Computed values

compound  space group  method  compression modulus [GPa]
LaYAgAu  F-43m  r2SCAN  73
MnCoAs  Pnma  r2SCAN  91
LaCo3Si7  R-3c  r2SCAN  151
Y5Fe2Te2  Cmcm  r²SCAN+rVV10  62
La3Bi2Se  P-3m1  r²SCAN+rVV10  59
LaCu9Ag2  R-3m  r2SCAN  119
HfCo3B2  P6/mmm  r2SCAN  273
Dy3GaS6  Cmc21  r2SCAN  71
HfZrS  P3m1  r2SCAN  133
YSc3Pd8Sn4  R-3m  r2SCAN  124
NbO  Pm-3m  r2SCAN  260
Pb2EuI6  R-3m  r²SCAN+rVV10  14
SrRuRh2Ga4  R-3m  r2SCAN  101
FeB-type titanium monoboride  -  r2SCAN  216
HfZr3Zn8  P3m1  r2SCAN  116
CaCeN2  R-3m  r2SCAN  132
Ti5Co6In  Cmmm  r2SCAN  161
ZrCu4Al8  I4/mmm  r2SCAN  125
strontium zinc tantalate  P-3m1  r2SCAN  162
WH  P63/mmc  r2SCAN  316
AgTeO2(NO3)  Pbcn  r2SCAN  51
Ca2NiF6  P42/mnm  r²SCAN+U  86
Zr2SiAsTe2  P-4m2  r²SCAN+rVV10  50
CaMgNiF6  P-31c  r²SCAN+U  85